Crystal & Space group & Case & Theory & Remark & Energy of substitution [eV] \\
\hline
Co$_{2}$CaSiP & I4mm, tetragonal & substitutional Ru on the Co site, 1 in 10 & r²SCAN+rVV10 & - & -0.4 \\
β-HgS & - & substitutional Cl on the S site, 1 in 16 & PBEsol & doubtful & -0.3 \\
L10 PtCo & P4/mmm, tetragonal & substitutional Mo on the Pt site, 1 in 16 & PBEsol & doubtful & 0.2 \\
LiLa2FeO6 & R-3 & Sc substituting for Fe, 1 in 4 & r²SCAN+rVV10 & not the ground state & -1.0 \\
SnInSb$_{2}$ & R$\bar{3}$m, rhombohedral & substitutional Ga on the In site, 1 in 7 & r²SCAN & - & 0.3 \\
InSb$_{2}$Se$_{3}$ & P$\bar{3}$m1, trigonal & substitutional Pb on the Sb site (3-fold site), 1 in 12 & r²SCAN+rVV10+SOC & doubtful: it includes the strain energy of another functional's geometry & 0.4 \\
hexagonal Ti$_{5}$Si$_{3}$ & - & substitutional In on the Si site, 1 in 12 & r²SCAN+rVV10 & - & 2.2 \\
NiCo$_{4}$Fe$_{3}$B$_{4}$ & Cm, monoclinic & substitutional Ru on the Fe site (next to 4 B, 5 Co, 3 Fe and 3 Ni), 1 in 9 & optPBE-vdW & doubtful: it includes the strain energy of another functional's geometry & 0.6 \\
CuAu-type InCuS$_{2}$ & - & substitutional Hg on the In site, 1 in 8 & SevenNet-0 (machine-learned potential) & - & 1.1 \\
Ba2LaHfO6 & C2/m & Nb substituting for Hf, 1 in 4 & PET-OMat-S (machine-learned potential) & - & 0.1 \\
La$_{4}$P$_{3}$Sb & Pmmm, orthorhombic & substitutional C on the P site (site 2 of 2), 1 in 12 & HSE06 & doubtful: it includes the strain energy of another functional's geometry & 5.4 \\
FeB-type ZrGe & - & substitutional As on the Ge site, 1 in 16 & HSE06 & doubtful: it includes the strain energy of another functional's geometry & -0.1 \\